Computed values

second transition state in the aqueous cleavage of the Si-H bond of SiH(GeH3)(OH)-H (a cluster model of SiGe) by water, 3 further explicit waters, in pure water, associative path; at this point: Si-H breaks and H transfer by ωB97M-V/SMD//B3LYP-D4 → Si-H Wiberg bond order (bond to the leaving group) 0.36, intrinsic atomic orbital charge on the central Si 1.15 e, intrinsic atomic orbital charge on the leaving H -0.28 e